Computed values

- hexagonal lanthanum bromide(0001) surface, 15.6 Å slab: HSE06 ionization energy 7.3 eV